First-principles data

Task: estimate the r2SCAN result for rhombohedral Al4Si4C7 in #166 (temperature: 300).
Answer: lattice thermal conductivity along the most conductive direction at 300 K (BTE, r2SCAN) 83.64 W/(m·K), isotope-pure κph at T = 300 K, averaged over directions (BTE, r2SCAN) 71.99 W/(m·K), four-phonon contribution to the total scattering rate of heat-carrying phonons at 300 K (BTE, r2SCAN) 4.1 %, r2SCAN BTE mean free path Λ50 at 50% thermal conductivity accumulation at 300 K 110.0 nm, r2SCAN-BTE κl ∥ a at 300 K 83.64 W/(m·K) and b-axis lattice thermal conductivity at 300 K from the Boltzmann transport equation with r2SCAN 83.64 W/(m·K)

Q: What does r2SCAN give for TmHO in P-43m?
A: The lattice thermal conductivity along the most conductive direction at 300 K (BTE, r2SCAN) is 13.50 W/(m·K).

Q: What does r2SCAN give for cassiterite (tin(IV) oxide) (temperature: 300)?
A: The lattice thermal conductivity along the most conductive direction at 300 K (BTE, r2SCAN) is 59.81 W/(m·K), the isotope-pure κph at T = 300 K, averaged over directions (BTE, r2SCAN) is 48.69 W/(m·K), the four-phonon contribution to the total scattering rate of heat-carrying phonons at 300 K (BTE, r2SCAN) is 3.9 %, the r2SCAN BTE mean free path Λ50 at 50% thermal conductivity accumulation at 300 K is 80.1 nm, the r2SCAN-BTE κl ∥ a at 300 K is 39.21 W/(m·K) and the b-axis lattice thermal conductivity at 300 K from the Boltzmann transport equation with r2SCAN is 39.21 W/(m·K).
Experiment gives it a thermal conductivity of 55 W/(m K) (rutile, in the basal plane).

Q: What does r2SCAN give for tetragonal ordered CsSn0.5Ge0.5 in #112 (temperature: 300)?
A: The lattice thermal conductivity along the most conductive direction at 300 K (BTE, r2SCAN) is 0.27 W/(m·K), the isotope-pure κph at T = 300 K, averaged over directions (BTE, r2SCAN) is 0.25 W/(m·K), the four-phonon contribution to the total scattering rate of heat-carrying phonons at 300 K (BTE, r2SCAN) is 8.0 %, the r2SCAN BTE mean free path Λ50 at 50% thermal conductivity accumulation at 300 K is 18.7 nm, the r2SCAN-BTE κl ∥ a at 300 K is 0.24 W/(m·K) and the b-axis lattice thermal conductivity at 300 K from the Boltzmann transport equation with r2SCAN is 0.24 W/(m·K).